DFT results

Within r2SCAN with spin-orbit coupling in second variation, vanadium ditelluride [P-3m1, no. 164] is found to have an orbital moment mL of the most magnetic atom calculated with r²SCAN of -0.023 Bohr magnetons. LaMnC [P4/nmm, no. 129] was studied in r2SCAN with spin-orbit coupling in second variation, where its orbital moment mL of the most magnetic atom calculated with r²SCAN equals 0.015 Bohr magnetons.